## L12 Ni<sub>3</sub>Sn, substitutional Zr impurity at the Sn site, substituted fraction x = 1/8
r2SCAN+SOC results
substitution energy: -1.1 eV

## Ba<sub>4</sub>Ti<sub>3</sub>O<sub>10</sub> [#42], substitutional S impurity at the O site (site 2 of 4), substituted fraction x = 1/20
r2SCAN meta-GGA results
remark: doubtful
substitution energy: 2.0 eV

## Co3Zn2Ge2 [R-3m], Rh substituting for Co (11-fold site), 1 in 12
DFT-LDA results
remark: doubtful: it includes the strain energy of another functional's geometry
substitution energy: -0.2 eV

## SnGe7Se3Te5 [Pm], S substituting for Te (site 2 of 5), 1 in 10
r2SCAN meta-GGA results
substitution energy: -0.3 eV

## silver(I) dicyanamide (AgC<sub>2</sub>N<sub>3</sub>) [#62], substitutional Se impurity at the C site (site 2 of 2), substituted fraction x = 1/16
PBEsol+D3(BJ) results
remark: doubtful: it includes the strain energy of another functional's geometry
substitution energy: 2.1 eV

## Y<sub>2</sub>Pt<sub>3</sub>CuGe<sub>4</sub> [#21], substitutional Ir impurity at the Pt site (4-fold site), substituted fraction x = 1/9
DFT-LDA results
remark: doubtful: it includes the strain energy of another functional's geometry
substitution energy: 0.6 eV

## ilmenite zinc tin trioxide, substitutional Na impurity at the Zn site, substituted fraction x = 1/8
DFT-LDA results
remark: doubtful: it includes the strain energy of another functional's geometry
substitution energy: 1.4 eV

## Pt<sub>2</sub>Cu [#156], substitutional Au impurity at the Cu site (next to 3 Cu and 9 Pt), substituted fraction x = 1/12
SevenNet-0 (machine-learned potential) results
substitution energy: 0.4 eV